electron-impact dissociative attachment of GaBr₃(C₂H₄) gas forming GaBr₂(C₂H₄) and Br⁻ by B2GP-PLYP-D3(BJ)//ωB97X-D3(BJ) (remark: not checked against measurements) => thermochemical onset at 0 K 0.31 eV
gas-phase dissociative ionization e⁻ + GeH3(iPr) → GeH3⁺ + iPr + 2 e⁻ by ωB97M-V//ωB97X-D3(BJ) (remark: not checked against measurements) => thermochemical onset at 0 K 10.89 eV